First-principles data

At the r2SCAN+rVV10 level, an F atom (bonded to Ti, and to Ir of the surface; one of 2 alike) of intact adsorbed TiF4 on pristine iridium (111) substrate (areal coverage of 0.98 per square nanometer) shows a F-Ti bond distance of 1.97 Å, a d(F–Ir_surf) of 2.12 Å and a vertical distance above the highest heavy atom of the adsorbate-free surface of 2.2 Å.

At the r2SCAN+rVV10 level, an F atom (bonded to Ti of the surface; one of 3 alike) of reacted ClF3 (split into Cl (on Ti) and 3 × F (on Ti)) on pristine TiN(100) (areal coverage of 0.86 per square nanometer) (remark: other products may be lower) shows a d(F–Ti_surf) of 1.79 Å and a vertical distance above the highest heavy atom of the adsorbate-free surface of 2.0 Å.